Computed values

* body-centered cubic Ta (111), 4.7 Å film: DFT-LDA (remark: doubtful: it includes the strain energy of another functional's geometry) γ_surf 3.1 J/m^2; vs experiment: Ta (Im-3m): mean surface energy = 2.5 J/m² (solid at melting point)
* HfWMo2SeTe7 (Pm): r²SCAN N(E) within ~0.4 eV of E_F 0.294 states/eV per atom